Simulation summary

| Crystal | Case | Theory | Remark | Result |
|---|---|---|---|---|
| wurtzite AlN with 8.33% Sc on the cation sublattice | (0001) growth plane, 0% biaxial strain, one quasi-random Al44Sc4N48 simulation cell, free of domain walls | r2SCAN+rVV10 | - | clamped-ion piezoelectric constant e33 -0.46 C/m²; internal-strain part of the piezoelectric constant e33 2.21 C/m²; clamped-ion elastic constant C33 442 GPa |
| AlN (wurtzite), Ca content 12.5% and Si content 12.5% of cation sites | zero stress, one Al36Ca6Si6N48 special quasirandom structure (SQS), single-domain | r2SCAN+rVV10 | - | clamped-ion piezoelectric constant e33 -0.44 C/m²; internal-strain part of the piezoelectric constant e33 1.85 C/m²; clamped-ion elastic constant C33 442 GPa |
| Ce-doped polar orthorhombic ZrO2 (Pca2₁) with Ce on 3.12% of cation sites | mechanically free, single Zr31CeO64 SQS, monodomain, long axis as 1, polarization as 3, sign of P taken from the fluorite reference | r2SCAN+rVV10 | - | clamped-ion piezoelectric constant e33 0.66 C/m²; internal-strain part of the piezoelectric constant e33 -2.40 C/m²; clamped-ion elastic constant C33 419 GPa |
| wurtzite AlN with Y on 33.3% of the cation sites | stress-free, one quasi-random Al32Y16N48 cell, single domain | r2SCAN+rVV10 | - | clamped-ion piezoelectric constant e33 -0.52 C/m²; internal-strain part of the piezoelectric constant e33 2.62 C/m²; clamped-ion elastic constant C33 354 GPa |
| Mo-doped polar orthorhombic (Pca2_1) ZrO2 with Mo on 6.25% of the cation sites and compensating vacancies on 3.12% of the cation sites | mechanically free, single Zr29Mo2O64 SQS, monodomain, long axis as 1, polarization as 3, sign of P taken from the fluorite reference | r2SCAN+rVV10 | - | clamped-ion piezoelectric constant e33 0.60 C/m²; internal-strain part of the piezoelectric constant e33 -2.61 C/m²; clamped-ion elastic constant C33 414 GPa |
| wurtzite GaN with 16.7% Lu on the cation sublattice | (0001) growth plane, +2% biaxial strain, one quasi-random Ga40Lu8N48 simulation cell, free of domain walls | r2SCAN+rVV10 | - | clamped-ion piezoelectric constant e33 -0.75 C/m²; internal-strain part of the piezoelectric constant e33 2.46 C/m²; clamped-ion elastic constant C33 378 GPa |
| wurtzite AlN with 16.7% B on the cation sublattice | (0001) growth plane, -1% biaxial strain, one quasi-random Al40B8N48 simulation cell, free of domain walls | r2SCAN+rVV10 | functionals disagree widely | clamped-ion piezoelectric constant e33 -0.53 C/m²; internal-strain part of the piezoelectric constant e33 1.28 C/m² |
| polar o-HfO2 co-doped with cation-site La (6.25%) and anion-site F (3.12%) | mechanically free, single Hf30La2O62F2 SQS, monodomain, long axis as 1, polarization as 3, sign of P taken from the fluorite reference | r2SCAN+rVV10 | - | clamped-ion piezoelectric constant e33 0.58 C/m²; internal-strain part of the piezoelectric constant e33 -2.03 C/m²; clamped-ion elastic constant C33 440 GPa |